reaction SiHFI(g) + e⁻ → SiFI⁺(g) + H⁻(g) + e⁻ by ωB97M-V//ωB97X-D3(BJ) (remark: not checked against measurements) => 0 K thermochemical threshold energy 10.51 eV
the gas-phase dissociative ionization e⁻ + ZnCl(O2CH) → Zn(O2CH) + Cl⁺ + 2 e⁻ by ωB97M-V//ωB97X-D3(BJ) (remark: not checked against measurements) => 0 K thermochemical threshold energy 17.40 eV
the gas-phase ion-pair formation e⁻ + GaCl2(NEt2) → GaCl2⁻ + NEt2⁺ (rearranged) + e⁻ by B2GP-PLYP-D3(BJ)//ωB97X-D3(BJ) (remark: not checked against measurements) => 0 K thermochemical threshold energy 5.28 eV
dissociative electron ionisation of an isolated YCl₂Br molecule into YCl₂⁺, atomic bromine and 2 outgoing electrons by CCSD(T)//ωB97X-D3(BJ) (remark: not checked against measurements) => 0 K thermochemical threshold energy 11.28 eV
the gas-phase ion-pair formation e⁻ + OsO2 → OsO⁺ + O⁻ + e⁻ by B2GP-PLYP-D3(BJ)//ωB97X-D3(BJ) (remark: not checked against measurements; a ground state's spin is unsure) => 0 K thermochemical threshold energy 14.20 eV
the gas-phase dissociative electron attachment e⁻ + ReOCl3 → ReCl3 + O⁻ by B2GP-PLYP-D3(BJ)//ωB97X-D3(BJ) (remark: not checked against measurements) => 0 K thermochemical threshold energy 5.22 eV
gas-phase ion-pair formation e⁻ + ZnEtBr → ZnEt⁺ + Br⁻ + e⁻ by PBE0-D3(BJ)//ωB97X-D3(BJ) (remark: not checked against measurements) => 0 K thermochemical threshold energy 7.76 eV
the gas-phase dissociative ionization e⁻ + Mo(EtCp)2H2 → Mo(EtCp)H2⁺ (rearranged) + EtCp + 2 e⁻ by r2SCAN-D4//ωB97X-D3(BJ) (remark: not checked against measurements) => 0 K thermochemical threshold energy 11.18 eV